1. non-crystalline InGaZnO4 formed by cooling at 3 kelvin per picosecond, In atom (bonded to 5 O; 3.90 Å from the defect) at an O vacancy holding one H (charge -1; as H on metal; the missing O was bonded to 2 In, 1 Ga and 1 Zn; nearest metals In at 1.3 Å, In at 2.1 Å, Ga at 2.3 Å, Zn at 2.7 Å and Ga at 3.4 Å): LAK on r²SCAN geometries (remark: such values missed their lab check, which had only other elements; a learned potential made the glass; metals trap two of the electrons, and in HSE06 such forms are almost never as stable as charge +1) ¹¹⁵In quadrupolar coupling constant C_Q -240 MHz
2. non-crystalline In-Ga oxide of metal composition In:Ga = 3:1, In atom (bonded to 6 O; to 5 O without the defect; 2.59 Å from the defect) at interstitial H (charge -1; as a hydroxyl; nearest metals Ga at 2.5 Å, In at 2.6 Å, In at 2.9 Å, Ga at 3.0 Å and In at 3.1 Å): HSE06 on r²SCAN geometries (remark: such values missed their lab check, which had only other elements; a learned potential made the glass; metals trap two of the electrons, and in HSE06 such forms are almost never as stable as charge +1; the sign means little, as η is near 1) ¹¹⁵In quadrupolar coupling constant C_Q 119 MHz
3. amorphous oxide with a metal composition of In:Ga:Zn = 2:3:1, In atom (bonded to 5 O and 1 H; to 6 O without the defect; 1.86 Å from the defect) at an O vacancy holding one H (charge -1; as H on metal; the missing O was bonded to 2 In and 1 Ga; nearest metals Ga at 1.8 Å, In at 2.2 Å, In at 2.2 Å, Ga at 3.4 Å and In at 3.5 Å): r2SCAN meta-GGA (remark: such values missed their lab check, which had only other elements; a learned potential made the glass; it may ionize in a larger cell; metals trap two of the electrons, and in HSE06 such forms are almost never as stable as charge +1; includes a lasting rearrangement of the glass) ¹¹⁵In quadrupolar coupling constant C_Q -203 MHz, asymmetry parameter of the nuclear quadrupole interaction 0.02
4. amorphous In-Ga-Zn oxide (In:Ga:Zn = 4:2:3), In atom (bonded to 4 O; to 5 O without the defect; 3.93 Å from the defect) at interstitial H (charge -1; as H on metal; nearest metals Zn at 1.7 Å, In at 2.0 Å, Zn at 2.4 Å, Ga at 3.2 Å and In at 3.2 Å): HSE06 on r²SCAN geometries (remark: such values missed their lab check, which had only other elements; a learned potential made the glass; usually not the lowest form at this charge) ¹¹⁵In quadrupolar coupling constant C_Q 216 MHz
5. amorphous oxide with a metal composition of In:Ga:Zn = 4:1:1, In atom (bonded to 6 O; 3.57 Å from the defect) at interstitial H (charge +1; as a hydroxyl; nearest metals In at 2.5 Å, In at 2.6 Å, In at 2.8 Å, Ga at 3.1 Å and In at 3.1 Å): LAK on r²SCAN geometries (remark: such values missed their lab check, which had only other elements; a learned potential made the glass) ¹¹⁵In quadrupolar coupling constant C_Q 119 MHz
6. amorphous oxide with a metal composition of In:Ga:Zn = 2:1:1, In atom (bonded to 5 O; 2.90 Å from the defect) at interstitial H (charge +1; as a hydroxyl; nearest metals Ga at 2.5 Å, In at 2.6 Å, In at 2.6 Å, Zn at 2.8 Å and In at 2.9 Å): HSE06 on r²SCAN geometries (remark: such values missed their lab check, which had only other elements; a learned potential made the glass) ¹¹⁵In quadrupolar coupling constant C_Q 167 MHz
7. non-crystalline In-Ga oxide of metal composition In:Ga = 1:1, In atom (with a share of the trapped electrons; neighbours O at 2.12, 2.31, 2.34, 2.37 and 2.48 Å; nearest metal In at 2.98 Å; 1.89 Å from the defect) at an O vacancy (charge 0; the missing O was bonded to 3 In; nearest metals In at 1.7 Å, In at 1.9 Å, In at 2.6 Å, Ga at 3.4 Å and Ga at 3.5 Å): r2SCAN meta-GGA (remark: such values missed their lab check, which had only other elements; a learned potential made the glass) ¹¹⁵In quadrupolar coupling constant C_Q -267 MHz, asymmetry parameter of the nuclear quadrupole interaction 0.23
8. amorphous oxide with a metal composition of In:Ga:Zn = 1:2:1, In atom (bonded to 6 O; 2.94 Å from the defect) at interstitial H (charge +1; as a hydroxyl; nearest metals Ga at 2.4 Å, In at 2.6 Å, In at 2.7 Å, In at 2.9 Å and In at 3.0 Å): HSE06 on r²SCAN geometries (remark: such values missed their lab check, which had only other elements; a learned potential made the glass) ¹¹⁵In quadrupolar coupling constant C_Q -120 MHz
9. amorphous oxide with a metal composition of In:Ga:Zn = 3:1:2, In atom (neighbours O at 2.07, 2.12, 2.15, 2.23 and 2.28 Å; nearest metal In at 3.28 Å; 3.01 Å from the defect) at an O vacancy (charge +2; the missing O was bonded to 3 In and 1 Zn; nearest metals Zn at 1.9 Å, In at 1.9 Å, In at 2.6 Å, In at 2.9 Å and In at 3.0 Å): LAK on r²SCAN geometries (remark: such values missed their lab check, which had only other elements; a learned potential made the glass) ¹¹⁵In quadrupolar coupling constant C_Q 278 MHz, asymmetry parameter of the nuclear quadrupole interaction 0.36
10. non-crystalline In-Zn oxide of metal composition In:Zn = 1:1, In atom (bonded to 5 O; to 6 O without the defect; 3.88 Å from the defect) at an O vacancy (charge +2; the missing O was bonded to 4 In; nearest metals In at 1.8 Å, In at 2.3 Å, In at 2.7 Å, In at 2.7 Å and In at 3.4 Å): r2SCAN meta-GGA (remark: such values missed their lab check, which had only other elements; a learned potential made the glass; the structure isn't a minimum in HSE06; includes a lasting rearrangement of the glass) ¹¹⁵In quadrupolar coupling constant C_Q -118 MHz, asymmetry parameter of the nuclear quadrupole interaction 0.77
11. amorphous oxide with a metal composition of In:Ga:Zn = 2:1:2, In atom (bonded to 5 O and 1 H; to 6 O without the defect; 2.01 Å from the defect) at interstitial H (charge -1; as H on metal; nearest metals In at 1.9 Å, In at 2.0 Å, Zn at 3.1 Å, Zn at 3.2 Å and In at 3.3 Å): HSE06 on r²SCAN geometries (remark: such values missed their lab check, which had only other elements; a learned potential made the glass; the structure isn't a minimum in HSE06; usually not the lowest form at this charge) ¹¹⁵In quadrupolar coupling constant C_Q 151 MHz
12. amorphous oxide with a metal composition of In:Ga:Zn = 3:1:1, In atom (bonded to 5 O at 2.05 to 2.29 Å), quenched structure 4, no defects: r²SCAN with semicore states (remark: such values missed their lab check, which had only other elements; a learned potential made the glass) ¹¹⁵In quadrupolar coupling constant C_Q 264 MHz
13. amorphous oxide with a metal composition of In:Ga:Zn = 2:1:3, In atom (bonded to 5 O; 3.57 Å from the defect) at an O vacancy (charge 0; the missing O was bonded to 1 In, 2 Ga and 1 Zn; nearest metals Ga at 1.5 Å, In at 1.9 Å, Zn at 2.0 Å, Ga at 2.4 Å and In at 3.2 Å): HSE06 on r²SCAN geometries (remark: such values missed their lab check, which had only other elements; a learned potential made the glass) ¹¹⁵In quadrupolar coupling constant C_Q 205 MHz
14. In2O3 with an amorphous structure, In atom (bonded to 6 O; 3.40 Å from the defect) at interstitial H (charge -1; as H on metal; nearest metals In at 1.8 Å, In at 2.0 Å, In at 2.2 Å, In at 3.0 Å and In at 3.4 Å): LAK on r²SCAN geometries (remark: such values missed their lab check, which had only other elements; a learned potential made the glass; usually not the lowest form at this charge; includes a lasting rearrangement of the glass) ¹¹⁵In quadrupolar coupling constant C_Q -154 MHz
15. amorphous In-Ga-Zn oxide (In:Ga:Zn = 10:1:1), In atom (bonded to 5 O; 3.79 Å from the defect) at an O vacancy holding one H (charge -1; as H on metal; the missing O was bonded to 4 In; nearest metals In at 1.7 Å, In at 1.9 Å, In at 2.2 Å, In at 3.1 Å and In at 3.7 Å): LAK on r²SCAN geometries (remark: such values missed their lab check, which had only other elements; a learned potential made the glass; it may ionize in a larger cell; metals trap two of the electrons, and in HSE06 such forms are almost never as stable as charge +1) ¹¹⁵In quadrupolar coupling constant C_Q 186 MHz